Computed values

NbC-gated AlN/GaN under −2% strain with a 12 ML barrier and In incorporated in channel monolayer 5 by PBE (remark: planes in order from the GaN) → sheet carrier concentration 21.0 10¹²/cm², mean barrier height ⟨Φ_B⟩ 2.06 eV, smallest buckling of any nitride plane 0.61 Å, 2DEG depth 10.3 Å, sub-band splitting 0.968 eV